Calculated properties

The (110) face of ZrTaIr2 (#123) (10.5 Å film) was studied in HSE12s (remark: doubtful: it includes the strain energy of another functional's geometry), where its surface energy γ equals 2.59 J/m2.
Within MACE-MPA-0 (machine-learned potential), the (110) face of V2NiCu (#123) (5.3 Å film) is found to have a surface energy γ of 2.13 J/m2.
Within HSE06, the (001) face of Sr2Pd (#62) (9.6 Å film) (remark: doubtful: it includes the strain energy of another functional's geometry) is found to have a surface energy γ of 0.32 J/m2.
Within r²SCAN, the (100) face of Zr5Cu2Al (#139) (4.3 Å film) is found to have a surface energy γ of 1.55 J/m2.
Within vdW-DF3-opt1, the (110) face of CsCl-type YAl (7.6 Å film) (remark: doubtful: it includes the strain energy of another functional's geometry) is found to have a surface energy γ of 1.34 J/m2.
The (001) surface of SrMg2Pt (Cmcm) (8.1 Å film) was studied in r²SCAN, where its surface energy γ equals 0.75 J/m2.
The (110) face of Heusler ScCu2Ga (8.6 Å film) was studied in WC (remark: doubtful: it includes the strain energy of another functional's geometry), where its surface energy γ equals 1.80 J/m2.
Within PET-OMAD-S (machine-learned potential), the (11-20) surface of In4PSb3 (R3m) (11.2 Å film) is found to have a surface energy γ of 0.40 J/m2.
The (001) face of BaNiSn (#198) (13.7 Å film) was studied in optB86b-vdW (remark: doubtful: it includes the strain energy of another functional's geometry), where its surface energy γ equals 0.93 J/m2.
The (100) face of EuCrO4 (#141) (7.3 Å film) was studied in r²SCAN, where its surface energy γ equals 0.46 J/m2.
The (110) face of TiFe2Si (#225) (6.0 Å film) was studied in r²SCAN (remark: doubtful), where its surface energy γ equals 3.02 J/m2.
Within HSE06, the (100) face of InAl2As2Sb (#119) (10.6 Å film) is found to have a surface energy γ of 0.64 J/m2.
The (001) face of cadmium diarsenide (CdAs2) (#92) (10.3 Å film) was studied in PET-OMAD-S (machine-learned potential), where its surface energy γ equals 0.32 J/m2.
Within LDA, the (110) face of ZrSnS4 (#74) (7.7 Å film) (remark: doubtful: it includes the strain energy of another functional's geometry) is found to have a surface energy γ of 0.49 J/m2.
The (10-10) surface of HfCoAl (P-62m) (17.7 Å film) was studied in r2SCAN+rVV10, where its surface energy γ equals 2.66 J/m2.
The (101) face of K2MnCl4Br2 (#139) (22.6 Å film) was studied in HSE06, where its surface energy γ equals 0.05 J/m2.
The (110) face of magnesium cyanamide (MgCN2) (#122) (15.8 Å film) was studied in MS1 (remark: doubtful: it includes the strain energy of another functional's geometry), where its surface energy γ equals 0.40 J/m2.
The (100) surface of La2NiGaSi2 (Imm2) (6.2 Å film) was studied in r²SCAN, where its surface energy γ equals 1.40 J/m2.
The (001) surface of rock-salt KBr (Fm-3m) (19.7 Å film) was studied in PBEsol+D3(BJ), where its surface energy γ equals 0.30 J/m2.
The (11-20) face of MnCo3 (#187) (6.1 Å film) was studied in MEAM (force field), where its surface energy γ equals 1.91 J/m2.
Within r²SCAN, the (100) face of V5Mo7 (#12) (12.9 Å film) is found to have a surface energy γ of 3.01 J/m2.
The (100) face of K2TlBr3 (#71) (9.3 Å film) was studied in SCAN+rVV10 (remark: doubtful: it includes the strain energy of another functional's geometry), where its surface energy γ equals 0.27 J/m2.
Within HSE12s, the (110) face of RhPt (#141) (6.8 Å film) (remark: doubtful: it includes the strain energy of another functional's geometry) is found to have a surface energy γ of 2.12 J/m2.
Within SevenNet-0 (machine-learned potential), the (110) face of TiVCrMn (#99) (4.1 Å film) is found to have a surface energy γ of 2.61 J/m2.
The (001) face of Ca3TaN3 (#63) (5.1 Å film) was studied in N12 (remark: doubtful: it includes the strain energy of another functional's geometry), where its surface energy γ equals 0.69 J/m2.
Within r2SCAN+rVV10, the (100) face of Cd5S4Se (#82) (18.6 Å film) is found to have a surface energy γ of 0.92 J/m2.
The (100) face of Zr2Co2Sn (#65) (5.8 Å film) was studied in PBEsol, where its surface energy γ equals 1.99 J/m2.
The (11-20) face of CsNaHgF6 (#149) (5.9 Å film) was studied in r²SCAN (remark: doubtful: it includes the strain energy of another functional's geometry), where its surface energy γ equals 0.32 J/m2.
The (100) surface of YHf2Zr3N6 (C2/m) (13.7 Å film) was studied in r²SCAN, where its surface energy γ equals 1.67 J/m2.
The (11-20) face of PbSnSe2 (#166) (4.3 Å film) was studied in r2SCAN+SOC (remark: doubtful: it includes the strain energy of another functional's geometry), where its surface energy γ equals 0.16 J/m2.
Within MACE-MPA-0 (machine-learned potential), the (110) surface of Ti3Te4 (C2/m) (7.1 Å film) is found to have a surface energy γ of 0.57 J/m2.
The (110) face of Hf3TaNi2 (#42) (4.4 Å film) was studied in PBEsol, where its surface energy γ equals 2.22 J/m2.